{"compound": "bare Mo(110)", "system": "inhibitor layer of benzoic acid (bound by PhCOOH → C7H5O2* + ½ H2), 1.54 nm² cell, 0.7 molecules per nm²", "method": "r2SCAN+rVV10", "mean length of the O-Mo bonds to the surface [Å]": 2.02, "mean length of the C-Mo bonds to the surface [Å]": 2.49, "mean Bader charge of a molecule's largest adsorbed fragment [e]": -1.99, "change in the cell's dipole moment from the uninhibited surface (positive if its positive end points outward) [e Å]": 0.27}